Computed values

| compound | symmetry | functional | result |
|---|---|---|---|
| monoclinic Cu2KCl4F | #14 | r2SCAN+rVV10 | largest atomic moment 0.63 μB; magnetisation 0.00 T; lead of parallel spins over the best other order -4 meV per magnetic atom |
| monoclinic tantalum tungsten germanide TaW2Ge | #12 | r²SCAN | volume 16.3 Å³ per atom |
| NaAgCuAuS2 | P2/m | r²SCAN | energy of formation -0.47 eV per atom |
| TiTaOs8 | Pm | r²SCAN | net moment 0.00 μB per atom |
| tetragonal scandium manganese boride Sc2MnB2 | #127 | r²SCAN | largest atomic moment 3.48 μB; magnetisation 0.00 T; size of the spin polarisation at Fermi level 0.00 %; lead of parallel spins over the best other order -50 meV per magnetic atom |
| orthorhombic Zr3SrCS5 | #55 | r²SCAN | density 4.31 g/cm³; cohesive energy 5.89 eV/atom; states at Fermi level 0.156 per eV per atom |
| orthorhombic barium calcium oxide BaCa2O3 | #51 | r²SCAN | density 4.56 g/cm³; energy above competing phases 48 meV/atom; cohesive energy 5.47 eV/atom |
| monoclinic praseodymium zinc manganese nitride PrZn3MnN4 | #11 | r²SCAN | density 6.67 g/cm³; energy above competing phases 31 meV/atom; states at Fermi level 0.09 per eV per atom |
| Ti4CoIr | I41/amd | r²SCAN | volume 15.0 Å³ per atom |
| trigonal iron aluminum antimonide FeAl2Sb3 | #156 | r²SCAN | largest atomic moment 3.41 μB; magnetisation 0.00 T; lead of parallel spins over the best other order -195 meV per magnetic atom |
| trigonal zirconium tin oxide ZrSn2O6 | #162 | AFQMC on the volume (against r2SCAN) | correction by AFQMC to the volume -1.1 % |
| monoclinic manganese silicide Mn8Si | #11 | r²SCAN | net moment 0.13 μB per atom |